* MgGeO3 (space group R32), biaxial ε∥ = -0.8%, (11-20) plane: r2SCAN (remark: doubtful) directional harmonic mean hole mass ⟨1/mh*⟩⁻¹ 2.484 m0
* MgZrTiO5 (space group Amm2), shear strain of +1.5% between the [100] and [010] directions: LDA directional harmonic mean hole mass ⟨1/mh*⟩⁻¹ 2.890 m0
* ordered Li3OCl0.5Br0.5 (space group P4/mmm): LDA (remark: doubtful) directional harmonic mean hole mass ⟨1/mh*⟩⁻¹ 1.045 m0
* Ta2O5 (space group Cmmm), -2% biaxial strain in the (100) plane: GLLB-SC directional harmonic mean hole mass ⟨1/mh*⟩⁻¹ 2.464 m0
* CdSnO3 (space group Pnma), uniaxial strain ∥ [010]: +2.25%: r2SCAN directional harmonic mean hole mass ⟨1/mh*⟩⁻¹ 2.150 m0, strain energy Es 3.886 meV per atom, tension-positive uniaxial stress 4.701 GPa
* ordered GeS0.5Se0.5 (space group Pmn21), biaxial ε∥ = +0.8%, (010) plane: LDA directional harmonic mean hole mass ⟨1/mh*⟩⁻¹ 0.346 m0
* ordered Mg0.5Zn0.5SiO3 (space group Cm): optB88-vdW (remark: doubtful) directional harmonic mean hole mass ⟨1/mh*⟩⁻¹ 2.101 m0
* MgZn2O3 (space group Cm), biaxial ε∥ = +3.6%, (100) plane: LDA directional harmonic mean hole mass ⟨1/mh*⟩⁻¹ 0.651 m0
* 15R-SiC, +1% biaxial strain parallel to (0001), zero out-of-plane strain: r2SCAN directional harmonic mean hole mass ⟨1/mh*⟩⁻¹ 0.586 m0, strain energy Es 3.988 meV per atom, mean in-plane stress (negative in compression) 6.054 GPa; vs experimental value: unstrained SiC (phase not stated): hole mass = 1 m_e
* RbAlPBr (space group Cc), biaxial ε∥ = +1%, (100) plane: r2SCAN (remark: doubtful) directional harmonic mean hole mass ⟨1/mh*⟩⁻¹ 2.290 m0
* wurtzite BP (space group P63mc): PBE directional harmonic mean hole mass ⟨1/mh*⟩⁻¹ 0.363 m0
* CsGeCl3 (space group Pm-3m), constrained to the CsGeBr3 lattice: AM05 directional harmonic mean hole mass ⟨1/mh*⟩⁻¹ 0.165 m0, isotropic shear modulus μ (Hill approximation) 10.14 GPa, modulus of elasticity (Hill average) 24.36 GPa, elastic tensor component C11 28.07 GPa, elastic tensor component C12 6.39 GPa
* Mg2SiO4 (space group Fd-3m), -2.4% uniaxial strain along [110], other dimensions held: PBEsol (remark: doubtful) directional harmonic mean hole mass ⟨1/mh*⟩⁻¹ 1.941 m0
* GeSi2N4 (space group Pm), biaxial ε∥ = +3%, (001) plane: GFN1-xTB (tight binding) directional harmonic mean hole mass ⟨1/mh*⟩⁻¹ 2.071 m0, strain energy Es 19.45 meV per atom, mean in-plane stress (negative in compression) 8.582 GPa
* InGa2Al3Sb6 (space group Pm): r2SCAN directional harmonic mean hole mass ⟨1/mh*⟩⁻¹ 0.144 m0
* ordered InTe0.5Se0.5 (space group R3m): mBJ directional harmonic mean hole mass ⟨1/mh*⟩⁻¹ 0.225 m0
* ordered GaSe0.75S0.25 (space group P3m1), uniaxial strain ∥ [1-100]: +2%: PBE+D3(BJ) directional harmonic mean hole mass ⟨1/mh*⟩⁻¹ 0.226 m0, strain energy Es 2.340 meV per atom, tension-positive uniaxial stress 1.687 GPa
* ordered W0.5Mo0.5S2 (space group C2/m), at a pressure of 3 GPa: PBE+D3(BJ) directional harmonic mean hole mass ⟨1/mh*⟩⁻¹ 0.594 m0
* InGaZnO4 (space group R3m): PBE directional harmonic mean hole mass ⟨1/mh*⟩⁻¹ 1.011 m0
* SnSi5C6 (space group P3m1), +2.4% biaxial strain in the (0001) plane: PBE directional harmonic mean hole mass ⟨1/mh*⟩⁻¹ 0.635 m0, strain energy Es 19.06 meV per atom, mean in-plane stress (negative in compression) 10.75 GPa
* rhombohedral BaTiO3 (space group R3m), -2.4% biaxial strain in the (0001) plane: LDA directional harmonic mean hole mass ⟨1/mh*⟩⁻¹ 1.104 m0, strain energy Es 18.55 meV per atom, mean in-plane stress (negative in compression) -10.17 GPa
* ScTaO4 (space group Pmn21): LDA (remark: doubtful) directional harmonic mean hole mass ⟨1/mh*⟩⁻¹ 3.944 m0
* TiSiC2 (space group P3m1), at a pressure of 12 GPa: GLLB-SC directional harmonic mean hole mass ⟨1/mh*⟩⁻¹ 0.800 m0
* ScLiF4 (space group R-3m): PW91 (remark: doubtful) directional harmonic mean hole mass ⟨1/mh*⟩⁻¹ 2.496 m0
* ZrCl4 (space group P2/c), uniaxial strain ∥ [100]: -3%: LDA (remark: doubtful) directional harmonic mean hole mass ⟨1/mh*⟩⁻¹ 1.781 m0
* CdZnSnO4 (space group Pmma), uniaxial strain ∥ [001]: +1.5%: PBEsol (remark: doubtful) directional harmonic mean hole mass ⟨1/mh*⟩⁻¹ 2.886 m0
* ordered Ge0.4Si0.6 (space group R3m), biaxial ε∥ = +1%, (0001) plane: GFN1-xTB (tight binding) directional harmonic mean hole mass ⟨1/mh*⟩⁻¹ 0.272 m0, strain energy Es 2.271 meV per atom, mean in-plane stress (negative in compression) 1.565 GPa
* Pb2TiSnO6 (space group Pmm2), +1.5% biaxial strain parallel to (001), zero out-of-plane strain: PBEsol directional harmonic mean hole mass ⟨1/mh*⟩⁻¹ 0.620 m0, strain energy Es 5.502 meV per atom, mean in-plane stress (negative in compression) 4.730 GPa
* W2MoO9 (space group Cmmm): PBE directional harmonic mean hole mass ⟨1/mh*⟩⁻¹ 1.861 m0
* Mg2Zn3O5 (space group Imm2), +2% uniaxial strain along [100]: PBE+D3(BJ) (remark: doubtful) directional harmonic mean hole mass ⟨1/mh*⟩⁻¹ 1.401 m0
* ordered Hf0.75Zr0.25S2 (space group C2/m), biaxial ε∥ = +1.5%, (100) plane: PBE+D3(BJ) directional harmonic mean hole mass ⟨1/mh*⟩⁻¹ 0.667 m0, strain energy Es 4.768 meV per atom, mean in-plane stress (negative in compression) 2.392 GPa
* ordered Sc0.75Al0.25N (space group P-43m), +1.5% strain along the [110] axis, no transverse cell relaxation: PBEsol directional harmonic mean hole mass ⟨1/mh*⟩⁻¹ 2.010 m0, strain energy Es 2.042 meV per atom, tension-positive uniaxial stress 3.498 GPa